zinc-blende GaAs [F-43m], Zn on Ga's site next to a vacancy of As, charge +1, spin 1/2, about Cs symmetry, nucleus: Ga with 4 As at 2.45 to 2.47 Å, 4.03 Å from the atom with the most spin, mean of 2 alike; hybrid DFT (HSE06) (remark: this charge is never the stable one; the isotropic part lacks core polarization); ⁶⁹Ga principal hyperfine coupling constant (smallest in magnitude) 53.0 MHz; ⁶⁹Ga A-tensor eigenvalue of intermediate magnitude 54.1 MHz; ⁶⁹Ga principal hyperfine coupling constant (largest in magnitude) 66.8 MHz
GaN, N-Sc pair (N_i–Sc_Ga), charge +2, spin 1/2, about Cs symmetry, nucleus: Ga with 4 N at 1.94 to 1.96 Å, 3.57 Å from the atom with the most spin; hybrid DFT (HSE06) (remark: the isotropic part lacks core polarization); ⁶⁹Ga principal hyperfine coupling constant (smallest in magnitude) -5.63 MHz; ⁶⁹Ga A-tensor eigenvalue of intermediate magnitude -6.00 MHz; ⁶⁹Ga principal hyperfine coupling constant (largest in magnitude) -6.70 MHz
β-Ga2O3, Li-Li pair (LiGa–LiGa), charge -1, spin 1/2, on the Ga site with 4 O at a mean 1.84 Å and the Ga site with 4 O at a mean 1.84 Å, about C2 symmetry, nucleus: Ga with 6 O at 1.94 to 2.10 Å, 1.94 Å from the atom with the most spin, mean of 2 alike; hybrid DFT (HSE06) (remark: the isotropic part lacks core polarization); ⁶⁹Ga principal hyperfine coupling constant (smallest in magnitude) -47.5 MHz; ⁶⁹Ga A-tensor eigenvalue of intermediate magnitude -48.6 MHz; ⁶⁹Ga principal hyperfine coupling constant (largest in magnitude) -49.4 MHz
zinc-blende GaP [F-43m], vacancy of P next to interstitial H, charge -1, spin 1/2, about Cs symmetry, nucleus: Ga with 4 P at 2.36 to 2.37 Å, 3.96 Å from the atom with the most spin, mean of 2 alike; hybrid DFT (HSE06) (remark: the isotropic part lacks core polarization); ⁶⁹Ga principal hyperfine coupling constant (smallest in magnitude) 92.2 MHz; ⁶⁹Ga A-tensor eigenvalue of intermediate magnitude 93.8 MHz; ⁶⁹Ga principal hyperfine coupling constant (largest in magnitude) 108 MHz
monoclinic InGaZnO4 [P2/m, no. 10], Li-Al pair (LiZn–AlZn), Ga and Zn ordered in rows, charge +1, spin 1/2, about C1 symmetry, nucleus: Ga with 4 O at 1.84 to 1.89 Å, 2.63 Å from the atom with the most spin; hybrid DFT (HSE06) (remark: the isotropic part lacks core polarization); ⁶⁹Ga principal hyperfine coupling constant (smallest in magnitude) -40.9 MHz; ⁶⁹Ga A-tensor eigenvalue of intermediate magnitude -41.8 MHz; ⁶⁹Ga principal hyperfine coupling constant (largest in magnitude) -43.3 MHz